Compound, Space group, System, Functional, Remark, Vertical emission energy if radiative (hole capture at charge -1) [eV], Vertical photoionization energy (hole release from charge 0) [eV]
monoclinic hafnium oxide, P2₁/c, "interstitial carbon atom, net spin 0 μB at charge 0 and 1 μB at charge -1, in a metastable form at charge -1", DD-r²SCAN, a lower electronic state was found; one charge is never the lowest (negative U); the host also self-traps holes; such values missed their lab check, 2.82, 6.57